DFT results

Compound & Space group & Case & Method & Remark & Result \\
\hline
V$_2$Ir$_3$Al intermetallic & P4/mmm & (110) facet, 7.9-Å-thick slab & HSE06 & doubtful: it includes the strain energy of another functional's geometry & γ$_{surf}$ 3.0 J/m2 \\
Cs$_2$HfBr$_4$ClI & I4mm & - & LDA & - & calculated energy gap 2.6 eV \\